DFT-HSE06 run on cubic MgZn3Se4 (space group No. 215), interstitial As (As_i), atomically ordered alloy (remark: the guest may have taken a host atom's site) finished: r_min(As–Se), charge state q = +3 = 2.38 angstrom